First-principles data

We ran DFT-PBEsol on niobium at the tantalum position in TaW7 (P4/mmm, no. 123) (1 in 4) and found that its substitutional energy is 0.12 eV.
When silicon at the gold position in blue gold (AuIn2) (1 in 8) is calculated with DFT-PBEsol (remark: doubtful), the substitutional energy is 1.40 eV.
We ran DFT-PBEsol on gallium at the zinc position (site 1 of 2) in ordered Mg0.2Zn0.8O (Immm, no. 71) (1 in 20) and found that its substitutional energy is 0.17 eV.
We ran OFR2 on bismuth at the silicon position in UOs2Si2 (Fmmm, no. 69) (1 in 16) (remark: doubtful: it includes the strain energy of another functional's geometry) and found that its substitutional energy is 3.62 eV.
When S substituting for Se in La3BiSe2 (P-3m1) (1 in 8) is calculated with r2SCAN+D4, the substitutional energy is -0.37 eV.
When titanium at the zirconium position in Zr2Zn3Al3 (Pmmm, no. 47) (1 in 8) is calculated with DFT-r2SCAN, the substitutional energy is 0.48 eV.
When ruthenium at the aluminum position in Zr3AlC2 MAX phase (P63/mmc, no. 194) (1 in 6) is calculated with PET-OMat-S (machine-learned potential), the substitutional energy is 1.04 eV.
We ran DFT-r2SCAN on chromium at the copper position in stannite Cu2HgSnSe4 (1 in 8) and found that its substitutional energy is 0.15 eV.